Computed values

When LaCuIn3 (space group Fmm2) is calculated with HISS+SOC, the density of states within about 0.4 eV of the Fermi level is 0.249 states/eV per atom.
When Al₄N₃P (space group Pm) (+1.5% equibiaxial strain in (001)) is calculated with PET-OMAD-S (machine-learned potential), the lowest optical phonon at the zone centre (negative if imaginary) is 167.0 cm⁻¹.
We ran HSE06 on TaCs₃Se₂Po₂ (space group Fmm2) and found that its formation energy is -1.02 eV/atom.
We ran rMS-RPBEl on Mg3Ca (space group Pm-3m) and found that its density of states within about 0.2 eV of the Fermi level is 0.608 states/eV per atom.
When SnCaP₂ (space group I-42d) is calculated with PBEsol (remark: doubtful), the static dielectric constant is 18.5.
When La₅P₄As (space group Immm) is calculated with PBEsol, the elastic Debye temperature is 316.4 K.
We ran PET-MAD-S 1.6 (machine-learned potential) on palmierite-type V₂Sr₃O₈ (+1.5% equibiaxial strain in (10-10)) and found that its energy relative to the unstrained cell is 3.174 meV/atom and its mean in-plane stress, positive in tension is 2.387 GPa.
As measured, unstrained Zn2SiO4 (R-3) has a refractive index of 1.72. When Zn₂SiO₄ phase III (-0.5% equibiaxial strain in (010)) is calculated with r2SCAN, the lowest optical phonon at the zone centre (negative if imaginary) is 67.71 cm⁻¹, the mean electronic relative permittivity is 3.004 and the long-wavelength refractive index (mean over directions) is 1.733.
When SnAl₂SrO₆ (space group R3) is calculated with PBEsol, the shear modulus (Hill average) is 94.29 GPa, the Young's modulus (Hill average) is 237.1 GPa, the elastic constant C11 is 343.2 GPa, the elastic constant C12 is 123.4 GPa, the elastic constant C13 is 70.57 GPa and the elastic constant C33 is 269.9 GPa.
We ran r2SCAN on Cu₂CdSiSe₄ (space group I-42m) and found that its formation energy is -0.47 eV/atom.
When Ga₇P₃As₂Sb₂ (space group R3m) is calculated with mBEEF (remark: doubtful: it includes the strain energy of another functional's geometry), the formation energy is -0.31 eV/atom.
When Cd4SSe2Te (space group R3m) (on the lattice of Hg4SSe2Te) is calculated with r2SCAN (remark: without LO-TO splitting), the highest zone-center phonon frequency is 263 cm-1.